DFT results

Compound, Space group, Case, Method, Remark, Result
WPt7, I4/mmm, -, HSE06, doubtful: it includes the strain energy of another functional's geometry, formation energy from the elements -0.19 eV atom⁻¹
BaNiCu2, R3m, -2% biaxial strain in the (0001) plane, PBEsol, -, average volume per atom 19.3 Å3/atom